Computed values

Fr2Li3I4Br (C2/m) by r2SCAN+D3(BJ)-ATM → mean atomic volume 37.5 Å3/atom
TiVN (P4/nmm) by SOGGA → theoretical E$_{gap}$ 0.00 eV
Pt$_{3}$Pd$_{3}$Ge$_{2}$Si (P$\bar{6}$) by r2SCAN+SOC → theoretical E$_{gap}$ 0.00 eV
Co4N (Pm-3m), +1.5% biaxial strain in the (111) plane by PBEsol → minimum optical phonon frequency ω$_{min}$ at the Γ point (imaginary modes negative) 97.18 1/cm
AuAlTe$_{2}$ (I$\bar{4}$2d) by HSE06 → m$_{e}$* 0.09 m₀
ScNaSSe (R3m), fixed ScAgSSe cell by r2SCANh → theoretical E$_{gap}$ 2.74 eV
CsRbS (F$\bar{4}$3m) by r²SCAN → volumetric mass density 3.260 g/cm³, mean nearest-neighbor separation 3.460 Å, cell length a 7.991 Å, average distance from the S site to its 8 nearest neighbors 3.460 Å
Y3AsTe2 (P-3m1) by r²SCAN (remark: without LO-TO splitting) → highest optical phonon frequency at Γ 207 1/cm